DFT results

| compound | symmetry | method | result |
|---|---|---|---|
| Ti$_{4}$SnTe$_{8}$ | F$\bar{4}$3m | SevenNet-l3i5 (machine-learned potential) | G$_{H}$ 9.48 GPa; E$_{VRH}$ 24.95 GPa; elastic stiffness constant C$_{11}$ 30.43 GPa; elastic stiffness constant C$_{12}$ 18.79 GPa; elastic stiffness constant C$_{44}$ 13.14 GPa; VRH Poisson's ratio 0.317 |
| BiAl2BO6 | C2 | PBEsol | G$_{H}$ 44.05 GPa; E$_{VRH}$ 113.9 GPa; frequency of the highest optical mode at Γ in the computed cell 947.6 cm-1; VRH Poisson's ratio 0.293; v$_{L}$ (polycrystal) 5.417 km/s; transverse wave speed c$_{T}$ in a polycrystalline solid 2.931 km/s |